DFT results

peroxo defect of charge +2 arising from hole self-trapping in noncrystalline Ga-Zn oxide (Ga:Zn molar ratio 2:1), on atoms within a few Å of an O site at the top of the valence band, originally bonded to Ga at 1.85 Å, Zn at 1.91 Å, Zn at 1.94 Å, Fermi level at the conduction band minimum, against the perfect film; DD-PBE0 (remark: a learned potential made the glass; not checked against measurements, and a related check on crystals missed; one site in one model); defect formation energy, q = +2 6.68 eV
fluorine incorporated in place of oxygen in the amorphous InGaZnO4 network, at an O site originally bonded to Ga at 1.83 Å, Zn at 1.93 Å, Zn at 1.96 Å, Fermi level at the conduction band minimum, against ½F2 and ½O2; HSE06 (relaxed in HSE06) (remark: a learned potential made the glass; not checked against measurements; one site in one model); defect formation energy, q = +1 -0.82 eV
Ir(Me-amd)(CO) adsorbed on Si-terminated IrSi(011) (axes b < a < c), Me-amd: N,N'-dimethylacetamidinate; r²SCAN+rVV10//rev-vdW-DF2 (remark: the same calculation in rev-vdW-DF2 missed its lab check); formation energy w.r.t. Ir(s) + CH4(g) + NH3(g) + H2O(g) + H2(g) 4.48 eV
Mo(N(CH3)2) adsorbate on Mo3Si(110) with Si termination; optB88-vdW//rev-vdW-DF2 (remark: the same calculation in rev-vdW-DF2 missed its lab check); energy of formation from Mo(s), CH4(g), NH3(g) and H2(g) 1.64 eV
F on O's site in amorphous In-Ga-Zn oxide (In:Ga:Zn = 4:1:1), at an O site originally bonded to In at 2.12 Å, In at 2.15 Å, In at 2.17 Å, In at 2.20 Å, Fermi level at the conduction band minimum, against ½F2 and ½O2; DD-PBE0 (remark: a learned potential made the glass; not checked against measurements; one site in one model; includes a lasting rearrangement of the glass); defect formation energy, q = -1 0.82 eV
CN adsorbate on the Si/Ti-terminated Ti5Si3(0001) facet; rev-vdW-DF2 (remark: this method missed its lab check; the program warned about an electronic state); formation energy relative to CH4(g), NH3(g) and H2(g) 0.24 eV
nitrogen-on-oxygen substitutional defect in amorphous indium-gallium-zinc oxide (In:Ga:Zn molar ratio of 2:3:1), at an O site originally bonded to Ga at 1.94 Å, Ga at 2.06 Å, In at 2.23 Å, In at 2.37 Å, Fermi level at the conduction band minimum, against ½N2 and ½O2; DFT (r2SCAN) (remark: a learned potential made the glass; not checked against measurements, and a related check on crystals missed; a single hole may be bound too weakly; one site in one model); defect formation energy, q = 0 4.76 eV
Ti(CH3)I3 adsorbed on Al-terminated Al3Ti(110); r²SCAN+rVV10//rev-vdW-DF2 (remark: the same calculation in rev-vdW-DF2 missed its lab check; may include the slab's own magnetism); energy of formation from Ti(s), CH4(g), HI(g) and H2(g) -5.42 eV
fluorine substituting for oxygen in amorphous indium gallium oxide with In:Ga = 3:1, at an O site originally bonded to Ga at 1.93 Å, Ga at 1.93 Å, In at 2.13 Å, Fermi level at the conduction band minimum, against ½F2 and ½O2; hybrid DFT (HSE06) (remark: a learned potential made the glass; not checked against measurements; one site in one model; in a larger cell the conduction band may take its electrons); defect formation energy, q = -1 2.45 eV
Mo(cyclo[CCHCHCHCH]) adsorbed on Si-terminated tetragonal MoSi2(112); optB88-vdW//rev-vdW-DF2 (remark: the same calculation in rev-vdW-DF2 missed its lab check); energy of formation from Mo(s), CH4(g) and H2(g) 4.07 eV
atomic O on C-precovered Ir(111) (3.9 C/nm²), 1.03 nm² cell; r²SCAN+rVV10//rev-vdW-DF2 (remark: the same calculation in rev-vdW-DF2 missed its lab check on clean surfaces; the search may have missed a lower arrangement of the layer); energy of formation from H2O(g) and H2(g) 0.89 eV; coverage-induced change in adsorption energy from the clean surface (positive if weaker) 0.47 eV
chlorine interstitial (Cl_i) in a-In-Ga-Zn-O with In:Ga:Zn = 1:4:1, at a site where it rests at charge -1 as a chloride ion, with Cl bonded to Ga at 2.29 Å, Fermi level at the conduction band minimum, against ½Cl2; HSE06 (relaxed in HSE06) (remark: a learned potential made the glass; not checked against measurements; one site in one model); defect formation energy, q = -1 -0.71 eV